Simulation summary

GGA-PBEsol gives YBi₂S₄Cl in C2/m (cell parameters taken from Bi₂InS₄Cl) an electron effective mass of 0.24 m_e.
Stillinger-Weber (force field) predicts that Hg₄SSe₂Te in I4̄2m has a bulk modulus of 53 GPa.
DFT-LDA predicts that SnAl₄C₂Se in P6̄m2 (cell parameters taken from Sc₄SnC₂Se) has a density of states within about 0.2 eV of the Fermi level of 0.197 states/eV per atom.
DD-RSH-CAM gives C₁₄H₈Fe₂N₆O₄S₄ in P1̄ a computed band gap of 4.7 eV.
GGA-PBEsol gives GaScY₆N₈ in P2/m (+3% isotropic strain within the (001) plane) a computed smallest direct gap of 0.208 eV.
PET-OMAD-S (machine-learned potential) predicts that SnMgPb₂S₄ in R3̄m has a volume of 23 Å³/atom.
r²SCAN gives Hg₆S₂Se₃Te in Pm a volume of 29 Å³/atom.
DFT-LDA predicts that HfNa₂Cs₂S₄ in C222 has a computed band gap of 2.7 eV.